DFT results

r²SCAN predicts that EuFMoO4 (#14) (600 K) has a cubic anharmonic force as a percentage of the harmonic force at classical thermal displacements of 21, a Γ_4ph as a percentage of Γ_total for heat-carrying phonons of 30 and a tunnelling contribution as a percentage of thermal conductivity of 35.